Computed values

compound; space group; system; method; remark; result; experimental value
SiGe; P3m1; +1.5% uniaxial strain along [0001]; HSE06@PBE; -; theoretical bandgap 0.72 eV; Si0.5Ge0.5 (alloy, amorphous): optical gap = 1.45 eV (film, hydrogenated a-Si,Ge:H, about 50 at.% Ge, glow discharge, Tauc plot)
tetragonal ZrO2; -; -0.75% uniaxial strain along [110]; GW (G₀W₀@PBE); -; theoretical bandgap 5.59 eV; unstrained ZrO2 (tetragonal, P42/nmc): band gap = 5.8 eV
MoPdSi; F-43m; -; MACE-MPA-0 (machine-learned potential); -; "Voigt–Reuss–Hill shear modulus 46.19 GPa; Young's modulus E in the Hill approximation 127.7 GPa; single-crystal elastic constant C11 238.4 GPa; single-crystal elastic constant C12 152.6 GPa; single-crystal elastic constant C44 48.53 GPa; VRH Poisson's ratio 0.383"; -
SrMnTaO5; C2/c, No. 15; -; PBE+U; -; E_f -2.95 eV atom⁻¹; -
AuInS2; -; 2D sheet; PW91; doubtful; WF 4.42 eV; -
GeSiN2O; Cc; +1.5% biaxial strain in the (001) plane; PBEsol; -; "E(ε) − E(0) 4.403 meV atom⁻¹; mean biaxial stress (tension positive) 3.779 GPa"; -
BiRuAl2Se6; R3, No. 146; at 5 GPa; PBEsol; -; "unit-cell parameter a 6.481 Å; lattice constant c 17.12 Å; crystallographic density D_x 6.703 g cm⁻³; mean nearest-neighbor separation 2.488 Å; Se-site bond length averaged over the 3 nearest neighbours 2.502 Å"; -
MnP-type CrP; -; -0.75% biaxial strain in the (001) plane; PET-OMat-S (machine-learned potential); -; "E(ε) − E(0) 1.410 meV atom⁻¹; mean biaxial stress (tension positive) -2.556 GPa"; -
ordered AlP0.5Sb0.5; R3m, No. 160; +1.6% biaxial strain in the (0001) plane; PBEsol; -; out-of-plane strain normal to (0001) -0.856 %; -
ordered CdS0.5Te0.5; P-4m2, No. 115; +0.5% biaxial strain in the (110) plane; PBE; -; wavenumber of the lowest-lying optical phonon at the Brillouin zone centre (negative if imaginary) 42.14 cm⁻¹; -
SrPbZr2O6; Pmm2; -; PBEsol; doubtful; electron effective mass m* 1.28 m0; -
SrCo2P3; P21/c, No. 14; -; PBE; -; highest spin moment of any atom 0.410 μ_B; -